{"formula": "(10-11) rhombohedral Ba2O16Zr7 surface", "sg": "R-3, rhombohedral", "case": "outermost layer Zr, subsurface O, from the bulk band edges", "xc": "r2SCAN", "ionization energy [eV]": 4.99}
{"formula": "Sr2CaMoO6", "sg": "P21/c", "case": "(001) surface, ending in 2 O over CaMo, from the bulk band edges", "xc": "r2SCAN", "ionization energy [eV]": 6.06}
{"formula": "(101) tetragonal Ba8H2OSb4 surface", "sg": "I4/mmm, tetragonal", "case": "outermost layer BaO, subsurface Ba, from the bulk band edges", "xc": "HSE06", "ionization energy [eV]": 2.46}
{"formula": "(001) monoclinic BiNdO6Sr2 surface", "sg": "P2_1/c, monoclinic", "case": "outermost layer O, subsurface 2 Sr, from the bulk band edges", "xc": "r2SCAN", "remark": "4f levels left out", "ionization energy [eV]": 4.69}
{"formula": "Cu2Ga2SeS3", "sg": "C2", "case": "(11-1) surface, ending in CuGaSeS over GaS2, from the bulk band edges", "xc": "HSE06", "ionization energy [eV]": 5.93}
{"formula": "(102) tetragonal CdSe2Zn surface", "sg": "I-42d, tetragonal", "case": "outermost layer Se, subsurface Cd2Zn2Se2, from the bulk band edges", "xc": "HSE06", "ionization energy [eV]": 6.28}
{"formula": "(10-14) rhombohedral double perovskite La2MnNiO6 surface", "case": "outermost layer 2 O, subsurface La2NiMnO2, from the bulk band edges", "xc": "r2SCAN+U", "ionization energy [eV]": 6.04}
{"formula": "(001) tetragonal BiGaNi2Zr2 surface", "sg": "I-42d, tetragonal", "case": "outermost layer Zr, subsurface GaBi, from the bulk band edges", "xc": "HSE06", "ionization energy [eV]": 4.36}
{"formula": "(103) tetragonal AgCdCuSiTe4 surface", "sg": "I-4, tetragonal", "case": "outermost layer Ag, subsurface Te, from the bulk band edges", "xc": "r2SCAN+rVV10", "ionization energy [eV]": 4.90}
{"formula": "(010) orthorhombic O2Se surface", "sg": "P2_12_12_1, orthorhombic", "case": "outermost layer Se, subsurface O, from the bulk band edges", "xc": "r2SCAN+rVV10", "ionization energy [eV]": 6.99}
{"formula": "La3BiO7", "sg": "Cmcm", "case": "(001) surface, ending in La2O3 over 2 O, from the bulk band edges", "xc": "HSE06", "ionization energy [eV]": 4.82}
{"formula": "(0001) 1:2 ordered perovskite Ba3CaNb2O9 surface", "case": "outermost layer a half-occupied layer of Ca, subsurface Ba, from the bulk band edges", "xc": "HSE06", "ionization energy [eV]": 3.77}
{"formula": "(10-1) triclinic Cs(C2HO4)(C2H2O4)·2H2O surface", "sg": "P-1, triclinic", "case": "outermost layer O, subsurface 2 H, from the bulk band edges", "xc": "HSE06", "ionization energy [eV]": 7.48}
{"formula": "(0001) trigonal Bi4PbTe7 surface", "sg": "P-3m1, trigonal", "case": "outermost layer Te, subsurface Bi, Te and Pb, from the bulk band edges", "xc": "r2SCAN+rVV10", "ionization energy [eV]": 5.17}
{"formula": "(101) tetragonal GdNbO4 surface", "sg": "I4_1/a, tetragonal", "case": "outermost layer GdO, subsurface O, from the bulk band edges", "xc": "r2SCAN", "ionization energy [eV]": 5.81}
{"formula": "(011) triclinic CaNa2O7P2 surface", "sg": "P-1, triclinic", "case": "outermost layer Ca, subsurface 2 O, from the bulk band edges", "xc": "HSE06", "ionization energy [eV]": 6.57}
{"formula": "(11-2) beta-GeO8P2Sr surface", "case": "outermost layer O, subsurface O and 2 O, from the bulk band edges", "xc": "r2SCAN", "ionization energy [eV]": 8.22}
{"formula": "(100) perovskite FeO3Ti surface", "case": "outermost layer 2 O, subsurface O, from the bulk band edges", "xc": "HSE06", "ionization energy [eV]": 5.60}
{"formula": "(201) orthorhombic Ca4Mn2O7 surface", "sg": "Cmce, orthorhombic", "case": "outermost layer CaO, subsurface 2 O, Ca, Mn and O, from the bulk band edges", "xc": "HSE06", "ionization energy [eV]": 4.31}
{"formula": "(010) monoclinic Gd2O15W4 surface", "sg": "P2_1/c, monoclinic", "case": "outermost layer a half-occupied layer of O, subsurface O, O, W, O, a half-occupied layer of O and W, from the bulk band edges", "xc": "HSE06", "ionization energy [eV]": 10.03}
{"formula": "(010) monoclinic Au3P7Sn surface", "sg": "P2_1/m, monoclinic", "case": "outermost layer a half-occupied layer of AuSnP, subsurface Au, from the bulk band edges", "xc": "HSE06", "ionization energy [eV]": 4.69}
{"formula": "ZrMo2O8", "sg": "Pmn21", "case": "(120) surface, ending in O over O, O (out of MoO), half a plane of O, MoO, Mo (out of MoO), Zr and O, from the bulk band edges", "xc": "r2SCAN", "ionization energy [eV]": 9.13}
{"formula": "CuP15", "sg": "P-1", "case": "(001) surface, ending in P over 2 P, from the bulk band edges", "xc": "HSE06", "ionization energy [eV]": 5.60}
{"formula": "(001) monoclinic O5PSb surface", "sg": "C2/c, monoclinic", "case": "outermost layer a half-occupied layer of Sb, subsurface O, from the bulk band edges", "xc": "r2SCAN", "ionization energy [eV]": 7.95}
{"formula": "BaCuO2", "sg": "Cmcm", "case": "(001) surface, ending in BaCuO2 over BaCuO2, pattern: 1 of 2 that end so, from the bulk band edges", "xc": "HSE06", "ionization energy [eV]": 4.11}
{"formula": "(010) triclinic Sm(IO3)3·2H2O surface", "sg": "P-1, triclinic", "case": "outermost layer a half-occupied layer of O, subsurface a half-occupied layer of H, O, 2 H, a half-occupied layer of O and IO, from the bulk band edges", "xc": "r2SCAN+rVV10", "remark": "4f levels left out", "ionization energy [eV]": 8.00}
{"formula": "(311) monoclinic Cl9Nd7S6 surface", "sg": "P2/c, monoclinic", "case": "outermost layer Cl, subsurface Cl, Cl and S2Cl2, from the bulk band edges", "xc": "r2SCAN+rVV10", "remark": "4f levels left out", "ionization energy [eV]": 6.23}
{"formula": "(001) triclinic Rb2UO2Cl4·2H2O surface", "sg": "P-1, triclinic", "case": "outermost layer OH, subsurface ClH, from the bulk band edges", "xc": "HSE06", "ionization energy [eV]": 8.49}
{"formula": "(101) orthorhombic CuInSTe surface", "sg": "I2_12_12_1, orthorhombic", "case": "outermost layer Cu, subsurface Te, from the bulk band edges", "xc": "r2SCAN+rVV10", "ionization energy [eV]": 4.86}
{"formula": "(001) triclinic BaFO4Ru surface", "sg": "P-1, triclinic", "case": "outermost layer 2 O, subsurface Ru, from the bulk band edges", "xc": "HSE06", "ionization energy [eV]": 6.60}
{"formula": "(001) tetragonal As4BeCdGe2 surface", "sg": "I-4, tetragonal", "case": "outermost layer a half-occupied layer of CdGe, subsurface 2 As, from the bulk band edges", "xc": "HSE06", "ionization energy [eV]": 4.48}
{"formula": "La2NiRuO6", "sg": "P21/c", "case": "(001) surface, ending in La2O2 over 2 O, from the bulk band edges", "xc": "r2SCAN", "ionization energy [eV]": 2.30}